Calculated properties

r²SCAN+U+rVV10 gives a (001)-oriented Ruddlesden–Popper K$_{2}$La$_{2}$Ti$_{3}$O$_{10}$ surface a surface formation energy of 0.34 J/m^2.